baddeleyite-type HfO2, Nb–Sr defect pair (Nb_{Hf}–Sr_{Hf}), charge 0, spin 1/2, about C1 symmetry, nucleus: Sr with 7 O at 2.33 to 2.47 Å, part of the defect, 2.37 Å from the atom with the most spin / HSE06 (remark: this charge is never the stable one; the isotropic part lacks core polarization) / principal ⁸⁷Sr hyperfine value (smallest in size) -11.2 MHz / principal ⁸⁷Sr hyperfine value (middle in size) -11.2 MHz / principal ⁸⁷Sr hyperfine value (largest in size) -27.4 MHz